{"compound": "BiHfMg(100) slab", "space_group": "P4/nmm", "system": "8.7 Å film", "method": "r2SCAN", "surface energy per unit area [J/m^2]": 1.11}
{"compound": "PdPt4V5", "space_group": "P4/mmm", "system": "substitutional gold on the platinum site (site 2 of 2), 12.5% Au", "method": "PBEsol", "electronic DOS in a window of about ±0.4 eV centered on the Fermi energy [states/eV per atom]": 0.901}
{"compound": "NiTa3Zr3Ge2", "space_group": "P-62m", "method": "r2SCAN", "V/N [Å3/atom]": 17.9}
{"compound": "SrMnP", "space_group": "P4/nmm", "system": "Re substituting for Mn, 1 in 8", "method": "r2SCAN", "remark": "doubtful", "electronic DOS in a window of about ±0.4 eV centered on the Fermi energy [states/eV per atom]": 0.510, "spin polarisation in the vicinity of the Fermi level [%]": -21.07, "net μ_spin per cell [Bohr magnetons]": 15.8, "maximum atom-resolved spin moment [Bohr magnetons]": 3.240}
{"compound": "WMo3Se5Te3", "space_group": "Pm", "system": "Bi substituting for Te (site 2 of 3), 1 in 6", "method": "HSE06+D3(BJ)", "substitution energy [eV]": 1.52}
{"compound": "rock-salt InP", "space_group": "Fm-3m", "method": "optB88-vdW", "remark": "doubtful", "electronic DOS in a window of about ±0.4 eV centered on the Fermi energy [states/eV per atom]": 0.434}
{"compound": "Ta2FeInO8", "space_group": "Cm", "method": "PBEsol", "maximum atom-resolved spin moment [Bohr magnetons]": 3.988, "median photon energy hν for optical transitions [eV]": 6.184, "formation energy referenced to the C2/m phases of InTaO4 and FeTaO4 [meV/atom]": 14.19}
{"compound": "WNb2(001) slab", "space_group": "I4/mmm", "system": "14.6 Å film", "method": "r2SCAN", "electronic DOS in a window of about ±0.2 eV centered on the Fermi energy [states/eV per atom]": 0.975}
{"compound": "Sc4CNO2", "space_group": "I4/mmm", "method": "SevenNet-0 (machine-learned potential)", "bulk elastic modulus [GPa]": 182}
{"compound": "Cu2ZnSnS4", "space_group": "Pmn21", "system": "Ga substituting for Zn, 1 in 4", "method": "r2SCAN", "a [Å]": 7.679, "cell parameter along the b axis [Å]": 6.613, "c-axis lattice parameter [Å]": 6.306, "average distance from the impurity site to the 4 nearest atoms [Å]": 2.303, "relative change in volume per atom [%]": 0.940}
{"compound": "rock-salt InN", "space_group": "Fm-3m", "method": "SevenNet-0 (machine-learned potential)", "polycrystalline P-wave velocity [km/s]": 5.585, "transverse sound velocity v_t of the polycrystalline aggregate [km/s]": 2.885, "θ_D^el [K]": 408.2, "measured": "InN (P63mc): Debye temperature = 660 K (calorimetric, fit over narrow temperature range, heat capacity Debye fit)"}
{"compound": "Cu5Sn", "space_group": "Cmmm", "system": "(100) surface, 3.8 Å film", "method": "r2SCAN", "electronic DOS in a window of about ±0.2 eV centered on the Fermi energy [states/eV per atom]": 0.308}